* baddeleyite-type HfO₂, C at an interstitial site, defect charge of +4: r2SCAN (remark: such values missed their lab check, which had only other elements; the frozen core may make Hf's shifts 10 to 20% too large) initial-state Hf 4f core-level shift ΔE_B with respect to the perfect crystal for the atom at 2.6 Å from the defect centre 0.87 eV, initial-state Hf 4f BE shift vs. pristine bulk (one atom at 2.7 Å from the defect center, lower-valued of 2 distinct environments there) 0.77 eV, initial-state ΔE_B(Hf 4f) w.r.t. perfect crystal (one atom at r = 2.7 Å from defect center, higher-valued of 2 site types at this r) 1.09 eV, initial-state Hf 4f core-level shift ΔE_B with respect to the perfect crystal for the atom at 2.8 Å from the defect centre 1.07 eV